Calculated properties

With PBEsol, we obtain for α-elemental boron ((10-10)-plane biaxial strain: -1.6%) (remark: without LO-TO splitting) a highest-frequency Γ mode without LO–TO splitting of 1230 1/cm.
Calculations on Ga2PN [P-4m2] with PET-OMAD-S (machine-learned potential) (remark: without LO-TO splitting) yield a highest-frequency Γ mode without LO–TO splitting of 513 1/cm.